Simulation summary

Substitutional Zn on the Cd site (Zn_Cd) in magnesium cadmium selenide Mg3CdSe4 [P-43m] (1 in 8) was studied in r2SCAN+rVV10 (remark: doubtful: it includes the strain energy of another functional's geometry), where its ΔE_sub equals -0.1 eV.
Within r2SCAN+D3(BJ), substitutional P on the S site (P_S) (site 4 of 4) in tantalum tungsten sulfide TaWS4 [R3m] (1 in 16) is found to have a ΔE_sub of 2.3 eV.
Within r2SCAN meta-GGA, substitutional Ge on the C site (Ge_C) in rock-salt tantalum carbide (1 in 27) is found to have a ΔE_sub of 4.4 eV.
Substitutional Hf on the Zr site (Hf_Zr) in zirconium tungsten germanide Zr2WGe2 [P4/mbm] (1 in 12) was studied in DFT (PBEsol), where its ΔE_sub equals 0.2 eV.
Within r2SCAN+SOC, substitutional Ba on the Hf site (Ba_Hf) (15-fold site) in hafnium silicide Hf5Si3 [P-31m] (1 in 30) (remark: doubtful: it includes the strain energy of another functional's geometry) is found to have a ΔE_sub of 4.0 eV.
Within r2SCAN meta-GGA, Ge substituting for Ga (site 2 of 3) in Ag3Ga2AlSe6 [I-4] (1 in 4) is found to have a ΔE_sub of 1.9 eV.
Within r2SCAN meta-GGA, substitutional Hf on the Nb site (Hf_Nb) (site 3 of 3) in Nb-V compound Nb5V [C2/m] (1 in 20) (remark: doubtful: it includes the strain energy of another functional's geometry) is found to have a ΔE_sub of 0.3 eV.
Within DFT-LDA, substitutional P on the Sb site (P_Sb) in CuSbSnS4 [Imma] (1 in 4) (remark: doubtful: it includes the strain energy of another functional's geometry) is found to have a ΔE_sub of 0.3 eV.
Within rSCAN, substitutional Bi on the Sb site (Bi_Sb) in Ga4P3Sb [Amm2] (1 in 4) (remark: doubtful: it includes the strain energy of another functional's geometry) is found to have a ΔE_sub of 0.8 eV.
Within DFT-LDA, substitutional C on the O site (C_O) (site 3 of 3) in ruthenium oxide Ru2O5 [C2/c] (1 in 20) (remark: doubtful: it includes the strain energy of another functional's geometry) is found to have a ΔE_sub of 5.4 eV.
Within DFT (PBEsol), substitutional Zn on the Al site (Zn_Al) in copper thallium aluminum selenide Cu2TlAlSe4 [I-4] (1 in 4) is found to have a ΔE_sub of 0.8 eV.
Within HSE06 hybrid DFT, Au substituting for Co in LaCoNi [P-6m2] (1 in 8) is found to have a ΔE_sub of -2.0 eV.